monoclinic HfO2(010) film with W(110) top and bottom electrodes and 5.6 × 10¹⁴ cm⁻² of extra oxygen, Hf atom (bonded to 6 O at 2.03 to 2.17 Å; 2.0 Å from the defect's centre; 2.8 Å into the monoclinic HfO2(010) from the electrode's outer plane) at an O vacancy (1.8 Å into the monoclinic HfO2(010) from the electrode's outer plane) in a stack by LAK ΔSCF on r²SCAN geometries (remark: atoms' shifts narrowly missed their lab check; one small model of the interface; a final state screened by an electron from the metal, up to 1 eV under the poorly screened one; the oxide's binding energies are probably too high) => Fermi-referenced Hf 4f binding energy of the solid minus the vacuum-referenced value for HfF4 gas -9.11 eV